Calculated properties

gaseous ZnCl(hfac) (name: chloro(hexafluoroacetylacetonato)zinc) was studied in r2SCAN-D4//ωB97X-D3(BJ) (remark: not checked against measurements), where its vertical IE equals 10.07 eV, its adiabatic ionization energy (AIE) equals 9.92 eV, its vertical electron affinity equals 1.76 eV, its adiabatic electron affinity equals 2.35 eV and its vertical electron detachment energy of the anion equals 2.69 eV.

gaseous YO(OH) (name: hydroxooxoyttrium) was studied in ωB97M-V//ωB97X-D3(BJ) (remark: not checked against measurements), where its vertical IE equals 8.59 eV, its adiabatic ionization energy (AIE) equals 7.98 eV, its vertical electron affinity equals 0.84 eV, its adiabatic electron affinity equals 0.92 eV and its vertical electron detachment energy of the anion equals 0.99 eV.

Within r2SCAN-D4//ωB97X-D3(BJ), gaseous CuHF (name: fluorohydridocopper) (remark: not checked against measurements) is found to have a vertical IE of 11.73 eV, an adiabatic ionisation energy to the rearranged cation of 7.77 eV, a vertical electron affinity of 2.97 eV, an adiabatic electron affinity of 2.99 eV and a vertical electron detachment energy of the anion of 3.10 eV.

Within ωB97M-V//ωB97X-D3(BJ), gaseous Hf(NMe2)(OH) (name: (dimethylamido)(hydroxo)hafnium) (remark: not checked against measurements) is found to have a vertical IE of 6.49 eV, an adiabatic ionization energy (AIE) of 6.17 eV, an adiabatic electron affinity of 0.05 eV and a vertical electron detachment energy of the anion of 0.28 eV.

Within ωB97M-V//ωB97X-D3(BJ), gaseous GeHEt (name: ethylhydridogermanium) (remark: not checked against measurements) is found to have a vertical IE of 8.55 eV, an adiabatic ionization energy (AIE) of 8.16 eV, a vertical electron affinity of 0.68 eV, an adiabatic electron affinity of 0.76 eV and a vertical electron detachment energy of the anion of 0.80 eV.

Within r2SCAN-D4//ωB97X-D3(BJ), gaseous SiMe4 (name: tetramethylsilane) (remark: not checked against measurements) is found to have a vertical IE of 9.90 eV and an adiabatic ionization energy (AIE) of 9.07 eV.

gaseous SiH3(NHtBu) (name: (tert-butylamino)silane) was studied in PBE0-D3(BJ)//ωB97X-D3(BJ) (remark: not checked against measurements), where its vertical IE equals 8.58 eV and its adiabatic ionization energy (AIE) equals 8.16 eV.

Within B2GP-PLYP-D3(BJ)//ωB97X-D3(BJ), gaseous HfI(NMe2)2 (name: bis(dimethylamido)iodohafnium) (remark: not checked against measurements) is found to have a vertical IE of 5.99 eV, an adiabatic ionization energy (AIE) of 5.83 eV and an adiabatic electron affinity of 0.54 eV.

Within ωB97M-V//ωB97X-D3(BJ), gaseous As4 (name: tetraarsenic) is found to have a vertical IE of 8.75 eV and an adiabatic ionization energy (AIE) of 8.29 eV.

Within CCSD(T)//ωB97X-D3(BJ), gaseous GeH2(CO) (name: carbonyldihydridogermanium) (remark: not checked against measurements) is found to have a vertical IE of 9.06 eV, an adiabatic ionization energy (AIE) of 8.52 eV, an adiabatic electron affinity of 0.56 eV and a vertical electron detachment energy of the anion of 1.18 eV.

gaseous SiMe3(CH2Ph) (name: (benzyl)trimethylsilane) was studied in r2SCAN-D4//ωB97X-D3(BJ) (remark: not checked against measurements), where its vertical IE equals 8.09 eV and its adiabatic ionization energy (AIE) equals 7.69 eV.

Within ωB97M-V//ωB97X-D3(BJ), gaseous pyrazole is found to have a vertical IE of 9.47 eV and an adiabatic ionization energy (AIE) of 9.16 eV.

Within CCSD(T)//ωB97X-D3(BJ), gaseous AlHEt (name: ethylhydridoaluminium) (remark: not checked against measurements) is found to have a vertical IE of 7.28 eV, a vertical electron affinity of 0.74 eV, an adiabatic electron affinity of 1.06 eV and a vertical electron detachment energy of the anion of 1.30 eV.

gaseous Ir(MeCp)(chd) (name: (1,3-cyclohexadiene)(methylcyclopentadienyl)iridium) was studied in ωB97M-V//ωB97X-D3(BJ) (remark: not checked against measurements), where its vertical IE equals 7.17 eV and its adiabatic ionization energy (AIE) equals 6.64 eV.

gaseous GaCl2(AsH3) (name: (arsine)dichlorogallium) was studied in r2SCAN-D4//ωB97X-D3(BJ) (remark: not checked against measurements), where its vertical IE equals 8.07 eV, its adiabatic ionization energy (AIE) equals 6.87 eV, its vertical electron affinity equals 1.73 eV, its adiabatic electron affinity equals 2.70 eV and its vertical electron detachment energy of the anion equals 3.53 eV.

gaseous AlMe(tBu) (name: (tert-butyl)(methyl)aluminium) was studied in r2SCAN-D4//ωB97X-D3(BJ) (remark: not checked against measurements), where its vertical IE equals 6.78 eV, its vertical electron affinity equals 0.58 eV, its adiabatic electron affinity equals 0.88 eV and its vertical electron detachment energy of the anion equals 1.10 eV.